Simulation summary

Compound	Case	Functional	Remark	log₁₀ of the net reaction rate per surface site (s⁻¹) at 150 °C, side reactions ignored	log₁₀ of the net reaction rate per surface site (s⁻¹) at 250 °C, side reactions ignored	log₁₀ of the net reaction rate per surface site (s⁻¹) at 350 °C, side reactions ignored
amorphous SiO2 with 4.1 OH per nm²	reaction Mo(CO)6 → Mo(CO)5* + CO at a full inhibitor layer of benzotriazole (bound by benzotriazole + OH* → C6H4N3* + H2O; 2.1 per nm²), 1.45 nm² cell, gas at 10 Pa	transition-state theory on rev-vdW-DF2//r2SCAN+rVV10	not checked against measurements; one patch of a glass that a learned potential made; the slab has a lower form; with estimated vibrations	-11.4	-9.3	-7.8